{"formula": "Ca2MnN3", "sg": "P-1", "case": "(001) surface, 17.3 Å film", "xc": "PBEsol", "density of states within about 0.2 eV of the Fermi level [states/eV per atom]": 0.359, "spin polarisation near the Fermi level [%]": 28.88, "largest spin moment on one atom [μB]": 0.697}
{"formula": "Nb2Cu3Al", "sg": "P63/mmc", "xc": "r2SCAN+D3(BJ)-ATM", "density of states within about 0.4 eV of the Fermi level [states/eV per atom]": 0.779, "spin polarisation near the Fermi level [%]": -41.61, "largest spin moment on one atom [μB]": 0.630}
{"formula": "CoPt2Cu2", "sg": "R3m, No. 160", "xc": "EAM (force field)", "shear modulus (Hill average) [GPa]": 49.78, "Young's modulus (Hill average) [GPa]": 136.5, "elastic constant C11 [GPa]": 274.6, "elastic constant C12 [GPa]": 153.3, "elastic constant C13 [GPa]": 118.9, "elastic constant C33 [GPa]": 263.9}
{"formula": "Pb4SnS5", "sg": "I4/m, No. 87", "case": "(100)-oriented surface, 4.6 Å film", "xc": "r2SCAN+rVV10", "surface energy [J/m²]": 0.54}
{"formula": "MgTiTa", "sg": "P4/nmm, No. 129", "case": "(110)-oriented surface, 9.2 Å film", "xc": "PET-MAD-S 1.6 (machine-learned potential)", "surface energy [J/m²]": 1.73}
{"formula": "Ru3PtGa4", "sg": "R-3m, No. 166", "case": "substitutional Si impurity at the Ga site (14-fold site), 1 in 16", "xc": "HSE06", "density of states within about 0.4 eV of the Fermi level [states/eV per atom]": 0.186}
{"formula": "TiSn3S4Te4", "sg": "C2, No. 5", "case": "substitutional Nb impurity at the Sn site (next to 2 S and 4 Te), 1 in 6", "xc": "r²SCAN", "substitution energy [eV]": -1.68}
{"formula": "RuCo", "sg": "R-3m, No. 166", "case": "substitutional Ag impurity at the Ru site (next to 6 Co and 6 Ru), 25% Ag", "xc": "r²SCAN", "lattice constant a [Å]": 2.643, "lattice constant c [Å]": 51.37, "mean distance from the doped site to its 12 nearest neighbours [Å]": 2.710, "change in volume per atom [%]": 2.755}